Simulation summary

Crystal  Space group  System  Theory  Peak figure of merit with electrons at 600 K for the lattice scaled from 300 K
BiCuSe2  Pnma  temperature: 300  derived from AMSET without the carriers' screening of phonons (r²SCAN's bands fitted to HSE06's, with spin-orbit coupling), and from the phonons' Boltzmann equation (r²SCAN+rVV10)  1.04